When an O atom (bonded to 3 In at 2.04 to 2.06 Å) in amorphous mixed oxide of indium, gallium and zinc in the atomic proportions 2:1:1 (defect-free, quenched sample 4) is calculated with HSE06 on r²SCAN geometries (remark: such values missed their lab check; a learned potential made the glass), the nuclear quadrupole coupling constant C_Q of ¹⁷O is 5.15 MHz.
When the reaction MoCl* → Mo* + Cl* on Mo(321) is calculated with rev-vdW-DF2 (remark: this method missed its lab check), the E_TS − E_IS, with the adsorbed reactant as initial state is 0.25 eV.
When a single gas-phase pair of neutral B and Ni atoms (lowest electronic state found, relative to the separate atoms) is calculated with scalar-relativistic r²SCAN (remark: not checked against measurements), the interatomic potential at 0.8 Å is 46.51 eV, the interatomic potential at 0.9 Å is 25.14 eV, the interatomic potential at 1 Å is 13.15 eV, the interatomic potential at 1.1 Å is 6.061 eV, the interatomic potential at 1.2 Å is 1.726 eV and the interatomic potential at 1.3 Å is -0.924 eV.
When the second transition state in the aqueous oxidation of the Si-Ge bond of Si(OH)3-GeH3 (a cluster model of SiGe) by peracetic acid (3 further explicit waters, etchant at 1 mol/L, multistep oxidation; at this point: H transfer) is calculated with ωB97M-V/SMD//B3LYP-D4, the WBI of the Si–Ge bond to the leaving group is 0.82, the central Si atomic charge (IAO) is 1.55 e and the net atomic charge of the leaving Ge from IAO population analysis is 0.12 e.
When the gas-phase silylation reaction AlCl3 + SiH4 → Al(SiH3)Cl2 + HCl is calculated with ωB97X-D3(BJ), the Al-Si bond length in the first product (bond formed by the reaction) is 2.42 angstrom, the Mayer bond order of the new Al-Si bond in the first product is 0.97, the q_Hirshfeld(Al) in product 1 is 0.45 e, the r(H–Cl) for the bond formed in the second product is 1.28 angstrom and the Mayer bond order (MBO) of the newly formed H–Cl bond in the second product is 0.99.
When the clean InP(110) surface after uptake of 10.9 H atoms/nm² (1.47 nm² cell) is calculated with r²SCAN+rVV10 (remark: a rebuilt layer, which a real surface needn't reach; from a provisional projection), the average In-P back-bond ICOHP before surface modification (bonds that stay intact, surface In that receives 1 added H) is -4.89 eV and the avg. ICOHP (In–P back bonds, intact), after modification, surface In bound to 1 added H is -4.23 eV.
When the gas-phase dissociation SiFBr3 → SiBr3 + F is calculated with PBE0-D3(BJ)//ωB97X-D3(BJ) (remark: not checked against measurements), the bond dissociation energy D_0 is 6.12 eV.
When the gas-phase dissociative electron attachment e⁻ + Ge(OEt) → Ge⁻ + OEt is calculated with PBE0-D3(BJ)//ωB97X-D3(BJ) (remark: not checked against measurements; a structure keeps a stray imaginary mode), the thermochemical threshold at 0 K is 2.22 eV.